First-principles data

crystal, space group, functional, largest paramagnetic-state d-shell local moment at long times [μB], largest instantaneous d-shell moment m_inst [μB], m*/m_band
Ti2GaAl, Fm-3m, PBEsol+DMFT, 0.311, 1.662, 1.274